Simulation summary

With r2SCAN, we obtain for CaMg6Gd (P-6m2) a magnetization M of 1.0 μB per atom.
With r²SCAN+rVV10, we obtain for MnNiSn (F-43m) a magnetization M of 1.2 μB per atom.
With HSE06, we obtain for Cs2IrOCl5 (Cmcm) a magnetization M of 0.2 μB per atom.
With WC, we obtain for Ti2PtAl3 (P63/mmc) a magnetization M of 0.2 μB per atom.
With vdW-DF-cx+SOC, we obtain for the (10-11) surface of Mn3Sb2 (R-3m) (4.5 Å film) (remark: doubtful) a magnetization M of 0.2 μB per atom.
With r2SCAN, we obtain for the (110) surface of FeCoNi (P4/mmm) (film thickness 3.5 Å) a magnetization M of 1.9 μB per atom.
Calculations on a film with its surfaces parallel to the (110) planes of TiTaMnIr (thickness: approx. 9 Å) with SCAN+rVV10 (remark: doubtful) yield a magnetization M of 0.1 μB per atom.
With PBEsol, we obtain for TbZn3 (Pnma) a magnetization M of 1.5 μB per atom.
With HSE06, we obtain for Fe8Si (I4/mmm) a magnetization M of 2.4 μB per atom.
With r²SCAN+rVV10, we obtain for the (11-20) surface of BaOsF6 (R-3m) (7.5 Å film) a magnetization M of 0.2 μB per atom.
In the lab, Fe2B (I4/mcm) shows a saturation moment per atom of 1.27 μB (extrapolated to 0 K). Calculations on iron hemiboride (I4/mcm) with HSE06 yield a magnetization M of 1.6 μB per atom.
With PBEsol+SOC, we obtain for the (10-10) surface of TaWCo4 (P-3m1) (film thickness 4.0 Å) a magnetization M of 0.4 μB per atom.
With PBEsol, we obtain for the (11-20) surface of RbMgCrBr6 (P312) (film thickness 6.6 Å) a magnetization M of 0.3 μB per atom.
Calculations on a film with its surfaces parallel to the (110) planes of PdNi4 (roughly 9 Å in thickness, a {100} face of the cubic parent, outermost palladium substituted with gold) with HISS (remark: doubtful: the run may have ended in a false, metastable or unconverged electronic or spin state) yield a magnetization M of 0.8 μB per atom.
Calculations on a (101) film of Mn3N2 (about 11 Å thick, with Fe for the outermost Mn) with vdW-DF-C09 yield a magnetization M of 0.8 μB per atom.
With r2SCAN, we obtain for the (010) surface of LaMoO4 (C2/c) (17.2 Å film) a magnetization M of 0.2 μB per atom.